Computed values

crystal, method, zero-point contribution to the reaction enthalpy [kJ/mol]
the gas-phase oxidative addition NbCp(CO)3 + NH3 → NbH(NH2)Cp(CO)3, ωB97X-D3(BJ), -3.0